Formula	Symmetry	Theory	L*	Color coordinate a*	b* value	CIELAB chroma C*
MgAl4	Immm	r2SCAN	95	0.00	0.00	0.00
RhPt2Zn6	C2/m	r2SCAN	81	0.00	7	7
La₂CuAl₇	P4̄m2	r2SCAN	83	1	2	2
Fe₇PtN₂	Fm3̄m	r2SCAN	76	-1	2	2
La₄IrPSe₂	P2/m	r²SCAN+rVV10	64	-4	-6	7
Sc3Hf2Zr	P21/m	r2SCAN	79	0.00	-2	2
ScPdSi₂	Cmcm	r2SCAN	76	1	1	1
TaVMn₂	Pmma	r2SCAN	78	1	-1	1